Cs₂Fe₄SbP₃ in Amm2, orthorhombic by GGA-PBEsol (remark: doubtful: the cell and its end members may not have kept one structure) => energy of mixing from CsFe2P2 and CsFe2Sb2 in the I4/mmm structure 34.13 meV/atom